Calculated properties

[PET-OMat-S (machine-learned potential)] InSiP (R3m): Hill shear modulus = 37.39 GPa, aggregate Young's modulus Y (VRH) = 94.08 GPa, single-crystal elastic constant C11 = 114.0 GPa, single-crystal elastic constant C12 = 41.86 GPa, single-crystal elastic constant C13 = 32.92 GPa, single-crystal elastic constant C33 = 141.3 GPa
[PET-OMat-S (machine-learned potential)] intermetallic Pd2Ni (P-3m1): Hill shear modulus = 58.90 GPa, aggregate Young's modulus Y (VRH) = 158.4 GPa, single-crystal elastic constant C11 = 256.5 GPa, single-crystal elastic constant C12 = 132.9 GPa, single-crystal elastic constant C13 = 113.9 GPa, single-crystal elastic constant C33 = 294.2 GPa
[EAM (force field)] FeCo3Au3 (R3m): Hill shear modulus = 47.33 GPa, aggregate Young's modulus Y (VRH) = 129.7 GPa, single-crystal elastic constant C11 = 250.0 GPa, single-crystal elastic constant C12 = 138.3 GPa, single-crystal elastic constant C13 = 119.4 GPa, single-crystal elastic constant C33 = 251.3 GPa
[MACE-MPA-0 (machine-learned potential)] NpSe (neptunium selenide) (Pm-3m): Hill shear modulus = 34.47 GPa, aggregate Young's modulus Y (VRH) = 91.63 GPa, single-crystal elastic constant C11 = 142.3 GPa, single-crystal elastic constant C12 = 62.88 GPa, single-crystal elastic constant C44 = 31.35 GPa, Voigt-Reuss-Hill Poisson ratio ν_VRH = 0.329
[PET-OMat-S (machine-learned potential)] intermetallic UFeSn (P-62m): Hill shear modulus = 45.17 GPa, aggregate Young's modulus Y (VRH) = 120.4 GPa, single-crystal elastic constant C11 = 159.1 GPa, single-crystal elastic constant C12 = 99.43 GPa, single-crystal elastic constant C13 = 97.10 GPa, single-crystal elastic constant C33 = 175.7 GPa
[rVV10] Ge2H7N3O2 (P-1): Hill shear modulus = 6.83 GPa, aggregate Young's modulus Y (VRH) = 17.88 GPa, Voigt-Reuss-Hill Poisson ratio ν_VRH = 0.308
[PET-MAD-S 1.6 (machine-learned potential)] intermetallic Pt3AgIn2 (P4/mmm): Hill shear modulus = 41.03 GPa, aggregate Young's modulus Y (VRH) = 112.2 GPa, single-crystal elastic constant C11 = 180.6 GPa, single-crystal elastic constant C12 = 122.0 GPa, single-crystal elastic constant C13 = 119.4 GPa, single-crystal elastic constant C33 = 183.1 GPa
[PET-MAD-S 1.6+D3(BJ) (machine-learned potential)] C7H4I2Se (P21/m): Hill shear modulus = 6.00 GPa, aggregate Young's modulus Y (VRH) = 15.00 GPa, Voigt-Reuss-Hill Poisson ratio ν_VRH = 0.251
[PET-MAD-S 1.6 (machine-learned potential)] Ga4B3P7 (Imm2): Hill shear modulus = 80.54 GPa, aggregate Young's modulus Y (VRH) = 194.0 GPa, Voigt-Reuss-Hill Poisson ratio ν_VRH = 0.204, estimated Vickers hardness (empirical correlation) = 12.16 GPa, longitudinal sound velocity v_l (polycrystalline) = 7.465 km/s, isotropic aggregate V_S = 4.552 km/s
[EAM (force field)] intermetallic Pd6CuAu (P2/m): Hill shear modulus = 45.39 GPa, aggregate Young's modulus Y (VRH) = 125.7 GPa, Voigt-Reuss-Hill Poisson ratio ν_VRH = 0.385, longitudinal sound velocity v_l (polycrystalline) = 4.376 km/s, isotropic aggregate V_S = 1.893 km/s, Debye temperature from elastic constants = 259.7 K
[MACE-MPA-0+D3(BJ) (machine-learned potential)] Cu2ZnGa2S5 (copper zinc gallium sulfide) (Cm): Hill shear modulus = 31.24 GPa, aggregate Young's modulus Y (VRH) = 83.03 GPa, Voigt-Reuss-Hill Poisson ratio ν_VRH = 0.329, longitudinal sound velocity v_l (polycrystalline) = 5.299 km/s, isotropic aggregate V_S = 2.675 km/s, Debye temperature from elastic constants = 336.3 K
[PET-OMAD-S (machine-learned potential)] intermetallic AgTl5 (P4/mmm): Hill shear modulus = 6.90 GPa, aggregate Young's modulus Y (VRH) = 19.53 GPa, single-crystal elastic constant C11 = 49.31 GPa, single-crystal elastic constant C12 = 30.88 GPa, single-crystal elastic constant C13 = 35.92 GPa, single-crystal elastic constant C33 = 42.52 GPa
[PET-OMat-S (machine-learned potential)] Na2SnI4 (sodium tin iodide) (Cmmm): Hill shear modulus = 6.34 GPa, aggregate Young's modulus Y (VRH) = 15.95 GPa, Voigt-Reuss-Hill Poisson ratio ν_VRH = 0.257, longitudinal sound velocity v_l (polycrystalline) = 2.208 km/s, isotropic aggregate V_S = 1.263 km/s, Debye temperature from elastic constants = 122.1 K
[MACE-MPA-0 (machine-learned potential)] LaLuP2 (lanthanum lutetium phosphide) (R-3m): Hill shear modulus = 55.46 GPa, aggregate Young's modulus Y (VRH) = 136.2 GPa, single-crystal elastic constant C11 = 152.7 GPa, single-crystal elastic constant C12 = 43.99 GPa, single-crystal elastic constant C13 = 52.49 GPa, single-crystal elastic constant C33 = 148.1 GPa
[PET-OMat-S (machine-learned potential)] Mg3CdHfO6 (R3m): Hill shear modulus = 41.96 GPa, aggregate Young's modulus Y (VRH) = 112.2 GPa, single-crystal elastic constant C11 = 197.0 GPa, single-crystal elastic constant C12 = 106.1 GPa, single-crystal elastic constant C13 = 59.27 GPa, single-crystal elastic constant C33 = 194.8 GPa
[SevenNet-l3i5 (machine-learned potential)] intermetallic FeRuPd2 (P3m1): Hill shear modulus = 29.27 GPa, aggregate Young's modulus Y (VRH) = 82.97 GPa, single-crystal elastic constant C11 = 200.3 GPa, single-crystal elastic constant C12 = 155.0 GPa, single-crystal elastic constant C13 = 131.0 GPa, single-crystal elastic constant C33 = 273.9 GPa
[PET-MAD-S 1.6 (machine-learned potential)] Ba3SiBr2 (Immm): Hill shear modulus = 11.69 GPa, aggregate Young's modulus Y (VRH) = 29.94 GPa, Voigt-Reuss-Hill Poisson ratio ν_VRH = 0.280, longitudinal sound velocity v_l (polycrystalline) = 3.014 km/s, isotropic aggregate V_S = 1.665 km/s, Debye temperature from elastic constants = 162.4 K
[MACE-MPA-0 (machine-learned potential)] MgMnCu2N (P4/mmm) (remark: not the ground state): Hill shear modulus = 44.98 GPa, aggregate Young's modulus Y (VRH) = 118.9 GPa, single-crystal elastic constant C11 = 152.4 GPa, single-crystal elastic constant C12 = 75.31 GPa, single-crystal elastic constant C13 = 86.72 GPa, single-crystal elastic constant C33 = 216.2 GPa
[rigid-ion Morse (force field)] SrNi3O4 (Pm-3n): Hill shear modulus = 38.69 GPa, aggregate Young's modulus Y (VRH) = 104.9 GPa, single-crystal elastic constant C11 = 284.6 GPa, single-crystal elastic constant C12 = 38.81 GPa, single-crystal elastic constant C44 = 13.09 GPa, Voigt-Reuss-Hill Poisson ratio ν_VRH = 0.355
[SevenNet-0 (machine-learned potential)] ZrTiNi2Ge2 (zirconium titanium nickel germanide) (Pmn21): Hill shear modulus = 40.46 GPa, aggregate Young's modulus Y (VRH) = 111.5 GPa, Voigt-Reuss-Hill Poisson ratio ν_VRH = 0.378, longitudinal sound velocity v_l (polycrystalline) = 5.263 km/s, isotropic aggregate V_S = 2.333 km/s, Debye temperature from elastic constants = 318.1 K
[MACE-MPA-0 (machine-learned potential)] LaPd2P (lanthanum palladium phosphide) (Cmmm): Hill shear modulus = 35.37 GPa, aggregate Young's modulus Y (VRH) = 95.37 GPa, Voigt-Reuss-Hill Poisson ratio ν_VRH = 0.348, longitudinal sound velocity v_l (polycrystalline) = 4.351 km/s, isotropic aggregate V_S = 2.100 km/s, Debye temperature from elastic constants = 259.7 K
[MACE-MPA-0 (machine-learned potential)] intermetallic HfAu4Cd (C2/m): Hill shear modulus = 32.96 GPa, aggregate Young's modulus Y (VRH) = 90.39 GPa, Voigt-Reuss-Hill Poisson ratio ν_VRH = 0.371, longitudinal sound velocity v_l (polycrystalline) = 3.201 km/s, isotropic aggregate V_S = 1.448 km/s, Debye temperature from elastic constants = 182.2 K
[PBEsol] AgBiS (silver bismuth sulfide) (P1): Hill shear modulus = 11.04 GPa, aggregate Young's modulus Y (VRH) = 30.68 GPa, Voigt-Reuss-Hill Poisson ratio ν_VRH = 0.390, longitudinal sound velocity v_l (polycrystalline) = 2.807 km/s, isotropic aggregate V_S = 1.191 km/s, Debye temperature from elastic constants = 137.4 K
[MACE-MPA-0 (machine-learned potential)] Cd3Be2SSe4 (R3m): Hill shear modulus = 18.62 GPa, aggregate Young's modulus Y (VRH) = 50.29 GPa, single-crystal elastic constant C11 = 79.75 GPa, single-crystal elastic constant C12 = 40.71 GPa, single-crystal elastic constant C13 = 37.14 GPa, single-crystal elastic constant C33 = 120.7 GPa
[MACE-MPA-0 (machine-learned potential)] Hf3ZrN2Te2 (P3m1): Hill shear modulus = 74.26 GPa, aggregate Young's modulus Y (VRH) = 193.1 GPa, single-crystal elastic constant C11 = 226.3 GPa, single-crystal elastic constant C12 = 102.1 GPa, single-crystal elastic constant C13 = 131.1 GPa, single-crystal elastic constant C33 = 293.1 GPa
[PET-OMat-S (machine-learned potential)] Si7Ge2Sn5 (R3m): Hill shear modulus = 36.42 GPa, aggregate Young's modulus Y (VRH) = 89.80 GPa, single-crystal elastic constant C11 = 108.8 GPa, single-crystal elastic constant C12 = 31.96 GPa, single-crystal elastic constant C13 = 25.77 GPa, single-crystal elastic constant C33 = 119.6 GPa
[SevenNet-0 (machine-learned potential)] Sc4TaTiCo6 (I4/mmm): Hill shear modulus = 29.40 GPa, aggregate Young's modulus Y (VRH) = 82.36 GPa, single-crystal elastic constant C11 = 178.7 GPa, single-crystal elastic constant C12 = 112.8 GPa, single-crystal elastic constant C13 = 118.6 GPa, single-crystal elastic constant C33 = 189.0 GPa
[PET-OMat-S (machine-learned potential)] Co3AgCu3 (I4mm): Hill shear modulus = 53.89 GPa, aggregate Young's modulus Y (VRH) = 144.2 GPa, single-crystal elastic constant C11 = 246.2 GPa, single-crystal elastic constant C12 = 77.91 GPa, single-crystal elastic constant C13 = 128.8 GPa, single-crystal elastic constant C33 = 172.8 GPa
[PET-OMAD-S (machine-learned potential)] Sr4In4AsP3 (Pm): Hill shear modulus = 26.12 GPa, aggregate Young's modulus Y (VRH) = 65.44 GPa, Voigt-Reuss-Hill Poisson ratio ν_VRH = 0.253, longitudinal sound velocity v_l (polycrystalline) = 3.988 km/s, isotropic aggregate V_S = 2.295 km/s, Debye temperature from elastic constants = 252.1 K
[PBEsol] Cd2SeTe (Pmn21): Hill shear modulus = 14.57 GPa, aggregate Young's modulus Y (VRH) = 39.56 GPa, Voigt-Reuss-Hill Poisson ratio ν_VRH = 0.357, longitudinal sound velocity v_l (polycrystalline) = 3.374 km/s, isotropic aggregate V_S = 1.591 km/s
[PET-MAD-S 1.6 (machine-learned potential)] HfPd6Al (Cmmm), Cmmm order: Hill shear modulus = 70.29 GPa, aggregate Young's modulus Y (VRH) = 183.5 GPa, highest zone-center phonon frequency of the computed cell = 228.4 cm^-1, total energy with respect to the P4/mmm-ordered phase = 12.30 meV/atom, Voigt-Reuss-Hill Poisson ratio ν_VRH = 0.305, longitudinal sound velocity v_l (polycrystalline) = 4.661 km/s
[MACE-MPA-0+D3(BJ) (machine-learned potential)] Li2Sc2SiS6 (Cc) (remark: doubtful: it relaxed to a cell whose proportions differ from the given one's by over 8%): Hill shear modulus = 15.81 GPa, aggregate Young's modulus Y (VRH) = 41.56 GPa, Voigt-Reuss-Hill Poisson ratio ν_VRH = 0.314, longitudinal sound velocity v_l (polycrystalline) = 4.899 km/s, isotropic aggregate V_S = 2.549 km/s, Debye temperature from elastic constants = 312.3 K